Calculated properties

With DFT-LDA, we obtain for MgSc3O (space group Pm-3m) (remark: without LO-TO splitting) an ω_max(Γ) of 456 cm^-1.

Calculations on ilmenite-type ZnSnO3 (space group R-3) (+3% biaxial strain in the (0001) plane) with GGA-PBEsol yield an E_strain of 21.55 meV per atom and a mean biaxial stress (tension positive) of 9.822 GPa.

With DFT-LDA, we obtain for Al5NP3As (space group Imm2) a volume per atom of 17.9 A^3/atom.

Calculations on GeSb2Se2Te2 (space group R-3m) with r2SCAN+SOC yield a density of states within about 0.2 eV of the Fermi energy of 0.127 states/eV per atom.